Simulation summary

PBEsol run on AgBiSr2 (Fm-3m, #225), neutral Sr monovacancy (V_{Sr}), vs. pure elements, 32 atoms/cell finished: formation energy E_f = 2.1 eV
PET-OMAD-S (machine-learned potential) run on (010) Ge2PdPt5Si surface (Amm2, #38), 5.7 Å thin film finished: surface energy per unit area = 1.5 J/m2
PBEsol run on CaRhIrSn2 (P4/nmm) finished: E_form = -0.5 eV/atom
HSE06 run on (110) La2Se3 surface (P21/m, #11), 11.3 Å thin film finished: ionization potential (IP) = 6.0 eV
HSE06 run on TiSn3S7Se (R3m), neutral S vacancy (site 2 of 3), 24-atom cell, from the pure elements (remark: doubtful: it includes the strain energy of another functional's geometry) finished: formation energy E_f = 1.2 eV
r2SCAN run on AgNRhSr2 (P4/mmm, #123) finished: a = 5.408 Å, c lattice constant = 3.797 Å, density = 5.981 g/cm3, average distance from each atom to its closest neighbor = 2.502 Å, mean interatomic distance between strontium and its 2 nearest neighbouring atoms = 2.704 Å
HSE06 run on ordered Mg0.375Cd0.625S (R3m, #160), neutral Mg antisite on the Cd site (Mg_{Cd}) (site 2 of 5), vs. pure elements, 48 atoms/cell (remark: doubtful: it includes the strain energy of another functional's geometry) finished: formation energy E_f = -1.6 eV
HISS+SOC run on BaPtGa2 (R-3m) finished: D(E) averaged from about 0.2 eV below to about 0.2 eV above E_F = 0.629 states/eV per atom, average band velocity magnitude at E_F = 5.140 10⁵ m/s
PBEsol run on Cl3K2Rb (Immm, #71) finished: G_Hill = 9.34 GPa, isotropic Young's modulus in the Voigt–Reuss–Hill (VRH) scheme = 23.84 GPa, Poisson's ratio from the Hill-averaged bulk and shear moduli = 0.277
HSE06 run on Ca2Ag5Zn2 (P4/mmm), neutral Ca interstitial, 36-atom cell, from the pure elements (remark: doubtful: it includes the strain energy of another functional's geometry) finished: formation energy E_f = 1.9 eV
HISS run on (100) CdSSe2Zn2 surface (I-4m2, #119), 4.0 Å thin film finished: computed minimum vertical band gap = 3.394 eV
r2SCAN run on ordered Mg0.5Zn0.5Sc (P4mm, #99), neutral interstitial N atom (N_{i}), vs. pure elements, 32 atoms/cell finished: formation energy E_f = -3.7 eV